Pb2Zr2SSe5 [Amm2]
functional: DFT (PBE)
volume per atom: 32 Å³ per atom